Computed values

compound; space group; functional; Lu–neighbour distance averaged over the 16 closest atoms [Å]
YLuOs4Si4 (yttrium lutetium osmium silicide); Cmmm; DFT (PBEsol); 3.156
YLuCo4Ge4 (yttrium lutetium cobalt germanide); Cmmm; r2SCAN meta-GGA; 3.107